Computed values

crystal	space group	case	functional	remark	ω$_{max}$(Γ) [cm⁻¹]
chalcopyrite silver indium disulfide	I-42d, no. 122	-	HSE	without LO-TO splitting	331
TaSnSe$_{2}$	P-6m2, no. 187	-	r²SCAN	without LO-TO splitting	278
ordered In$_{0.5}$Ga$_{0.5}$P$_{0.5}$Sb$_{0.5}$	P3m1, no. 156	-	HSE	without LO-TO splitting	334
Zr$_{5}$Ni$_{3}$	P4/mmm, no. 123	-	EAM (force field)	without LO-TO splitting	223
Ga$_{7}$N$_{2}$P$_{4}$As	R3m, no. 160	-	GGA-PBEsol	without LO-TO splitting	586
ordered Cd$_{0.2}$Zn$_{0.8}$Se$_{0.2}$Te$_{0.8}$	R3m, no. 160	biaxially strained by +2.4% in the (10-10) plane, cell otherwise fixed	Stillinger-Weber (force field)	without LO-TO splitting	288
Cs2Na3LiAsP	Pm	-	PET-OMat-S (machine-learned potential)	without LO-TO splitting	287
ordered InP$_{0.2}$As$_{0.6}$Sb$_{0.2}$	Imm2, no. 44	-	PET-OMAD-S (machine-learned potential)	without LO-TO splitting	291